According to r2SCAN, Ba2LaSi2O2N2F5 (space group I-4) has a calculated density of 4.99 g/cm^3 and an E_coh per atom of 5.75 eV/atom.
According to r2SCAN, C11b rhenium disilicide has a shear modulus μ of 134 GPa and an E of 340 GPa.
According to r2SCAN, F12H12N3NaSn4 (space group P1, #1) has an E_f of -1.62 eV/atom.
At the r2SCAN level, Mo19N27 (space group P31m, #157) shows a calculated density of 7.95 g/cm^3, an E_coh per atom of 5.63 eV/atom and a DOS at EF of 0.16 per eV per atom.